Computed values

an α-In2Se3-type monolayer of In2S3, at -4% biaxial strain, uniform polarization reversal at fixed lattice, starting with the fourfold metal below and sixfold above, s is the path length over all atoms; r²SCAN+rVV10 (remark: not checked against measurements); height of the middle anion above the metals' mean at s = 2.12 Å 0.04 Å; height of the middle anion above the metals' mean at s = 2.38 Å 0.00 Å